DFT results

Ag4C4N4Te3S [Pm] (+3% biaxial strain in the (001) plane) was studied in GGA-PBEsol, where its onset of strong absorption (10 per μm) equals 2.624 eV, its reflectance at 589 nm equals 19.57 %, its refractive index at 589 nm equals 2.575, its refractive index at 193 nm equals 1.666 and its extinction coefficient at 193 nm equals 1.036. Within DD-r2SCANH, Föppl-structure LiO (+1.5% uniaxial strain along [1-100]) is found to have an onset of strong absorption (10 per μm) of 7.471 eV, a reflectance at 589 nm of 4.892 %, a refractive index at 589 nm of 1.568, an extinction coefficient at 589 nm of 0.000, a refractive index at 193 nm of 1.743 and an extinction coefficient at 193 nm of 0.001. zinc-blende MgSe [F-43m] (+3% biaxial strain in the (001) plane) was studied in mTASK, where its onset of strong absorption (10 per μm) equals 6.634 eV, its reflectance at 589 nm equals 8.612 %, its refractive index at 589 nm equals 1.831, its extinction coefficient at 589 nm equals 0.000, its refractive index at 193 nm equals 2.441 and its extinction coefficient at 193 nm equals 0.126. When unstrained MgSe (halite type, Fm-3m) is measured, the refractive index is 2.48 (at 589 nm). Within HSE, ZnMgSi2O6 [P3m1] is found to have an onset of strong absorption (10 per μm) of 4.840 eV, a reflectance at 589 nm of 9.017 %, a refractive index at 589 nm of 1.858, an extinction coefficient at 589 nm of 0.000, a refractive index at 193 nm of 1.896 and an extinction coefficient at 193 nm of 0.415.